Computed values

formula & space group & theory & result \\
\hline
HfMgPd2 & Fm-3m, no. 225 & r²SCAN & rigidity modulus 45.1 GPa; elastic modulus 122 GPa; lateral contraction ratio ν 0.35; volumetric mass density 10.2 g/cm³; incompressibility K 140 GPa; universal elastic anisotropy index 0.40 \\
Cl4CsRb3 & Pm-3m, no. 221 & r2SCAN+rVV10 & density of states effective mass for electrons 0.43 m_e; conduction band effective density of states Nc at 300 K 7.1e+18 per cm³; energy separation to the next conduction band 0.81 eV; valence-band hole effective mass 1.8 m_e; hole density-of-states effective mass 14 m_e; effective DOS Nv (T = 300 K) 1.3e+21 per cm³ \\
B4Ca2Ni2Rh3 & Fmmm, no. 69 & r²SCAN & width of the photon-energy range with hyperbolic dispersion 0.00 eV; absorptive part ε2 of the interband dielectric function averaged from 800 to 2500 nm 28 \\
Ag6GaSr2Zn & C2/m, no. 12 & r²SCAN & orbital-resolved DOS at EF for Sr 4d (eV⁻¹ per Sr atom) 0.59; orbital-resolved DOS at EF for Ag 4d (eV⁻¹ per Ag atom) 0.047; orbital-resolved DOS at EF for Zn 3d (eV⁻¹ per Zn atom) 0.006; orbital-resolved DOS at EF for Ga 4s (eV⁻¹ per Ga atom) 0.063; orbital-resolved DOS at EF for Ga 4p (eV⁻¹ per Ga atom) 0.81 \\
BaInSn & P63/mmc, no. 194 & r²SCAN & rigidity modulus 21.8 GPa; elastic modulus 54.0 GPa; lateral contraction ratio ν 0.24; volumetric mass density 5.87 g/cm³; incompressibility K 32.6 GPa; universal elastic anisotropy index 1.1 \\
C32H20CrF10O4P2 & P-1 & r2SCAN+rVV10 & number of electrons in occupied 3d states per Cr atom 5.5; Cr 3d-band center vs. VBM (occupied states) -1.44 eV; number of electrons in occupied 1s states per H atom 0.7; H 1s-band center vs. VBM (occupied states) -6.02 eV; number of electrons in occupied 2p states per C atom 2.6; C 2p-band center vs. VBM (occupied states) -5.22 eV \\
NbWIr6 & P-6m2 & r²SCAN & theoretical energy gap including spin-orbit interaction 0.00 eV \\
La2NaO6W & P21/c, no. 14 & r2SCAN+U shifted to the HSE06 gap & static index of refraction (electronic only) 2.17; electronic dielectric constant 4.71; optical constant n at 589 nm 2.24; Δn (long-wavelength limit) 0.072; birefringence at 589 nm 0.129; absorption threshold for vertical transitions at α = 1 μm⁻¹ 1.82 eV \\
Y3ScAu4 & P4/mmm & r²SCAN & absorption cross section per particle volume (C_abs/V) for a small sphere immersed in water, 400 to 700 nm 29 μm²/μm³; absorption cross section per particle volume (C_abs/V) for a small sphere immersed in water, 700 to 1350 nm 7.0 μm²/μm³ \\
NiTaTi & Fddd, no. 70 & r²SCAN & intraband plasma frequency 2.54 eV; RMS Fermi velocity 2.04 ×10⁵ m/s; ρ0λ product 16.8 ×10⁻¹⁶ Ω m²; minimum plasma energy ħω_p 2.49 eV; maximum Drude plasma frequency 2.57 eV; ρλ along the most favorable axis 15.9 ×10⁻¹⁶ Ω m² \\
NbVRh2 & P4/mmm & r²SCAN & V–Rh nearest-neighbor distance 2.59 Å; dNN(Nb–Nb) 2.82 Å \\
LiThPt & P4/nmm & r²SCAN & electronic DOS at the Fermi energy 0.39 per eV per atom \\
MoTe2 & P63mc & r2SCAN+rVV10 & number of electrons in occupied 4d states per Mo atom 5.4; Mo 4d-band center vs. VBM (occupied states) -2.29 eV; number of electrons in occupied 5s states per Te atom 1.8; Te 5s-band center vs. VBM (occupied states) -11.32 eV; number of electrons in occupied 5p states per Te atom 4.1; Te 5p-band center vs. VBM (occupied states) -3.06 eV \\
MnPt2W & P4/mmm, no. 123 & r²SCAN & absorption cross section per particle volume (C_abs/V) for a small sphere immersed in water, 400 to 700 nm 10 μm²/μm³; absorption cross section per particle volume (C_abs/V) for a small sphere immersed in water, 700 to 1350 nm 3.6 μm²/μm³ \\
Bi2CuS5Ti & Cmc21, no. 36 & r2SCAN+rVV10 & Cu–S nearest-neighbor distance 2.25 Å; Ti–S nearest-neighbor distance 2.32 Å; Bi–S nearest-neighbor distance 2.67 Å \\
NpS4ScTl2 & P2/m, no. 10 & r2SCAN+rVV10 & ΔEf -1.53 eV per atom \\
Th2PON & P3m1 & r²SCAN & r2SCAN Eg w/o SOC 1.58 eV \\
CrHf2Pt & P4/mmm, no. 123 & r²SCAN & absolute value of the spin moment μS at the Cr site (SOC included) 1.22 Bohr magnetons; net spin magnetic moment including spin–orbit interaction 0.76 μB per formula unit \\
BGaMg2O5 & Pbam, no. 55 & r²SCAN & stiffness coefficient c11 359 GPa; stiffness coefficient c12 113 GPa; stiffness coefficient c13 76.0 GPa; stiffness coefficient c22 347 GPa; stiffness coefficient c23 82.5 GPa; stiffness coefficient c33 319 GPa \\
AgCu4(AsO4)3 & C2/c & r2SCAN+U & number of electrons in occupied 4p states per As atom 1.2; As 4p-band center vs. VBM (occupied states) -5.70 eV; number of electrons in occupied 2p states per O atom 5.0; O 2p-band center vs. VBM (occupied states) -3.59 eV \\
C30H34 & P-1, no. 2 & r2SCAN+rVV10 & C–H nearest-neighbor distance 1.08 Å; dNN(C–C) 1.21 Å \\
MgSnSr & P63mc, no. 186 & r²SCAN & total DOS at the Fermi energy calculated with SOC 0.06 per eV per atom \\
CoFe3Mo2 & P63/mmc, no. 194 & r²SCAN & orbital-resolved DOS at EF for Mo 4d (eV⁻¹ per Mo atom) 1.08; orbital-resolved DOS at EF for Fe 3d (eV⁻¹ per Fe atom) 0.72; orbital-resolved DOS at EF for Co 3d (eV⁻¹ per Co atom) 0.76 \\
InMgPd6 & I4mm, no. 107 & r²SCAN & ΔEf -0.48 eV per atom \\
Br2CuI2In & P1, no. 1 & r2SCAN+rVV10 & hole effective mass at 7° from the c axis 1.3 m_e; hole effective mass along a direction 23° from [1−10] 3.2 m_e; m* of holes at 18° from the normal to (100) 7.0 m_e \\
Ti4Mo2Zn3C3 & C2/c & r²SCAN & average net Bader charge per Ti atom 1.50 e; average net Bader charge per Mo atom 0.76 e; average net Bader charge per Zn atom -0.67 e; average net Bader charge per C atom -1.83 e \\
I3O9Yb & P21/c, no. 14 & r²SCAN & average volume per atom 15.3 A^3/atom \\
La2Pt4AgGa3 & P-4m2 & r²SCAN & Pt–Ga nearest-neighbor distance 2.50 Å; Pt–Ag nearest-neighbor distance 2.73 Å; La–Pt nearest-neighbor distance 3.13 Å \\
Bi2O5Ti & Cmc21, no. 36 & r²SCAN & rigidity modulus 38.9 GPa; elastic modulus 87.9 GPa; lateral contraction ratio ν 0.13; volumetric mass density 7.31 g/cm³; incompressibility K 38.7 GPa; universal elastic anisotropy index 0.59 \\
AuBaSn2 & Cmcm, no. 63 & r²SCAN & Bader volume averaged over Ba sites 28.5 Å³; Bader volume averaged over Au sites 28.6 Å³; Bader volume averaged over Sn sites 30.3 Å³ \\
F2OV & P1, no. 1 & HSE06 & theoretical Eg^dir 2.43 eV \\
Al2Ba3Ge3 & Cmcm, no. 63 & r²SCAN & orbital-resolved DOS at EF for Ba 5d (eV⁻¹ per Ba atom) 0.20; orbital-resolved DOS at EF for Al 3p (eV⁻¹ per Al atom) 0.059; orbital-resolved DOS at EF for Ge 4s (eV⁻¹ per Ge atom) 0.012; orbital-resolved DOS at EF for Ge 4p (eV⁻¹ per Ge atom) 0.17 \\